1. monoclinic HfZrPtTe4S2 [Cm, no. 8]: rVV10 (remark: doubtful: the cell and its end members may not have kept one structure) mixing energy relative to HfZrPtS6 and HfZrPtTe6 in the Cm structure 111.7 meV per atom
2. monoclinic HfZrPtTeS5 [Cm, no. 8]: HSE06 (remark: doubtful: it includes the strain energy of another functional's geometry) mixing energy relative to HfZrPtS6 and HfZrPtTe6 in the Cm structure 11.91 meV per atom